At the rev-vdW-DF2 level, the surface reaction CCHCHCHCO_ads → CHCHCHC_ads + CO_ads over Rh(111) (remark: not checked against measurements) shows a reaction energy (each species adsorbed separately) of -0.66 eV.
At the r2SCAN+rVV10 level, the reaction NH3(g) → NH2* + H* (dissociative adsorption; NH2 goes to the Ga atom and H to the N atom) at two bonded surface atoms (bare Ga and bare N) on clean Al0.5Ga0.5N (10-10) facet (surface supercell of 1.27 nm²) (remark: not checked against measurements; one random arrangement of the alloy) shows a reaction energy (from the separated reactants to the product) of -2.08 eV.
According to optB88-vdW//rev-vdW-DF2, the reaction CH3NH2* → CH3* + NH2* on Al/Ni-terminated NiAl(110) (remark: not checked against measurements) has a reaction energy (each species adsorbed separately) of 0.37 eV.
At the r2SCAN+rVV10//rev-vdW-DF2 level, the reaction Mo((CH3)3CN)* → Mo(CH3C(CH2)(CH3)N)* + H* on Mo(321) (remark: this method puts whole depositions too far uphill) shows a reaction energy (each species adsorbed separately) of -0.53 eV.
According to optB88-vdW//r2SCAN+rVV10, the reaction Si3H8 → SiH(SiH3)2* + H* (opening one of the surface's Si-O bonds) on dried a-SiO2 substrate with strained Si exposed at the surface and free OH at 1.4 groups/nm² (supercell area of 1.45 nm²) (remark: not checked against measurements; one patch of a glass that a learned potential made; the slab has a lower form) has a reaction energy (from the separated reactants to the adsorbed products) of -1.85 eV.
According to ωB97M-V//r2SCAN+rVV10, the reaction Si-H* + aniline → Si-NHPh* + H2 on Si(100)-(2×1), with one OH and one H on each dimer, and every OH on the same side of the row (1.18 nm² cell) (remark: not checked against measurements) has a reaction energy (from the separated reactants to the adsorbed products) of -0.49 eV, a reaction energy (from the separated reactants to the separated products) of -0.40 eV, a reaction energy (from the separated reactants to the separated products, with the surface annealed) of -0.55 eV and a desorption energy of the gaseous product of 0.09 eV.
According to rev-vdW-DF2, splitting of chemisorbed SiI4 into adsorbed SiI3 and an iodine adatom on Si-terminated TaSi2(10-12) (remark: not checked against measurements; the surface itself rearranges) has a reaction energy (each species adsorbed separately) of -1.72 eV.
At the RPBE//rev-vdW-DF2 level, *CH3CHCHC → *CH2CHCHC + *H over Ni(111) (remark: not checked against measurements) shows a reaction energy (each species adsorbed separately) of -0.06 eV.
At the rev-vdW-DF2 level, the reaction Ru(CH3)Cp(CO)2* + O* → Ru(cyclo[CCHCHCHCH])(CH3)(CO)2* + OH* on Ru(0001) (remark: this method puts whole depositions too far uphill) shows a reaction energy (each species adsorbed separately) of -0.75 eV.
At the rev-vdW-DF2 level, splitting of SiH2SiH2(ads) into 2 SiH2(ads) fragments over Si-terminated tetragonal WSi2 (112) (remark: not checked against measurements) shows a reaction energy (each species adsorbed separately) of -0.17 eV.
At the rev-vdW-DF2 level, the surface reaction CHCHO_ads → HCO_ads + CH_ads over Co(0001) (remark: not checked against measurements) shows a reaction energy (each species adsorbed separately) of 0.24 eV.
According to rev-vdW-DF2//r2SCAN+rVV10, the reaction SiMe3(NHSiMe3) → hmds* + H* (by N-H scission, with the H going to the surface's N; SiMe3(NHSiMe3) = hexamethyldisilazane) on clean TiN(100) (supercell area of 1.16 nm²) (remark: not checked against measurements) has a reaction energy (from the separated reactants to the adsorbed products) of -0.08 eV.
According to ωB97M-V//r2SCAN+rVV10, the reaction [C2H3O2]* + HfCp2Me2 → Me* + [C2H3O2]Hf(C5H5)2Me (HfCp2Me2 = bis(cyclopentadienyl)dimethylhafnium) at a full inhibitor layer of acetic acid (bound by AcOH + NH2* → C2H3O2* + NH3; 4.3 per nm²) on amorphous Si3N4 with 4.3 NH2 and 4.3 NH per nm² (1.16 nm² cell) (remark: not checked against measurements; its edge-sharing tetrahedra may be unusually reactive; one patch of a glass that a learned potential made; other bonds change too; the slab has a lower form) has a reaction energy (from the separated reactants to the adsorbed products) of -1.29 eV and a reaction energy (from the separated reactants to the separated products) of -0.69 eV.
At the r2SCAN+rVV10 level, the etch step *AlF3 + HF(g) → *AlF3-F + H (on 1 O) (HF splitting its H-F bond) on fluorinated α-Al2O3(0001), with 15.3 bridging F per nm² (in-plane cell area of 1.37 nm²) (remark: not checked against measurements; a surface atom is also pulled from its site; the reacting atom has left the lattice) shows a reaction energy (from the separated reactants to the product) of 0.32 eV.
At the r2SCAN+rVV10//rev-vdW-DF2 level, ligand dissociation Co(CH3C(O)CHC(CH2)O)* → Co* + CH3C(O)CHC(CH2)O* on the mixed Al/Co-terminated (110) face of CoAl (remark: this method puts whole depositions too far uphill; the energy of spin polarization is rev-vdW-DF2's; the program warned about an electronic state; the slab's lower magnetic state isn't used) shows a reaction energy (each species adsorbed separately) of 0.10 eV.
According to optB88-vdW//rev-vdW-DF2, Ta(CH3O)(NH)* → Ta(CH3O)* + NH* on the N-terminated ε-TaN(10-11) surface (remark: this method puts whole depositions too far uphill) has a reaction energy (each species adsorbed separately) of 0.23 eV.
At the rev-vdW-DF2 level, the reaction Al(EtCp)(CH3)2* → Al(CH3)2* + (EtCp)* on Al/Ir-terminated IrAl(110) (remark: this method puts whole depositions too far uphill) shows a reaction energy (each species adsorbed separately) of 0.13 eV.
According to PBE0-D3(BJ) on r2SCAN+rVV10 geometries, the reaction Mg-O + H2O → Mg-OH + H-O of one molecule with one Mg-O bond in amorphous MgSiO3 (at one 1.91 Å bond picked for a low transition state, with the attacked Mg bonded to 5 O, and the leaving O to 1 Si and 2 Mg at angles of 88° and 170° to the bond) (remark: the same calculation in r2SCAN+rVV10 missed its lab check on reaction energies; a learned potential made the glass; other bonds change too; the search is unsure in glasses with a metal; the attacked bond doesn't fully break) has a reaction energy (from the free gas and the empty glass, negative if favourable) of -0.83 eV.
According to r2SCAN+rVV10, the etch step *WO + *F → WOF(g) (the W is an adatom, and takes F from the terrace) on W(110) with 3.5 F per nm² on its terrace (1.13 nm² cell) (remark: not checked against measurements) has a reaction energy (to the adsorbed products, before desorption) of -0.81 eV.
According to rev-vdW-DF2, splitting of chemisorbed Ta(C2H5)Br4 into adsorbed Ta(C2H4)Br4 and a hydrogen adatom on Al-terminated Al3Ta(110) (remark: this method puts whole depositions too far uphill) has a reaction energy (each species adsorbed separately) of 0.33 eV.
According to rev-vdW-DF2, splitting of chemisorbed SiHI into adsorbed SiI and a hydrogen adatom on Si-terminated Mo5Si3(110) (remark: not checked against measurements) has a reaction energy (each species adsorbed separately) of -0.25 eV.
According to rev-vdW-DF2//r2SCAN+rVV10, the reaction CBr4(g) → CBr3* + Br* (dissociative adsorption; CBr3 goes to the As atom and Br to the Ga atom) at two bonded surface atoms (bare Ga and bare As) on clean GaAs(111)A-2×2 (1.66 nm² cell) (remark: not checked against measurements; other bonds change too) has a reaction energy (from the separated reactants to the product) of -1.40 eV.
At the r2SCAN+rVV10//rev-vdW-DF2 level, the elementary step Ir(CH2CHCH2)* + * → Ir* + CH2CHCH2* on Ir(111) (remark: this method puts whole depositions too far uphill) shows a reaction energy (each species adsorbed separately) of 0.54 eV.
At the optB88-vdW//rev-vdW-DF2 level, the reaction SiIOH* → SiOH* + I* on Si-terminated Mo3Si(110) (remark: not checked against measurements) shows a reaction energy (each species adsorbed separately) of -0.07 eV.